When CH2CNH on Ni-terminated delta-Ni2Si(100) (axes b < a < c) is calculated with rev-vdW-DF2, the shortest bond from adsorbate C to surface Ni is 1.88 Å, the shortest bond from adsorbate N to surface Ni is 1.94 Å, the C-H bond length within the adsorbate is 1.09 Å, the C-C bond length within the adsorbate is 1.39 Å, the C-N bond length within the adsorbate is 1.28 Å and the N-H bond length within the adsorbate is 1.03 Å. When CH3CH2CH2CH on Ni(111) is calculated with rev-vdW-DF2, the shortest bond from adsorbate C to surface Ni is 1.91 Å, the shortest bond from adsorbate H to surface Ni is 1.65 Å, the C-H bond length within the adsorbate is 1.19 Å and the longest C-C bond length within the adsorbate is 1.54 Å.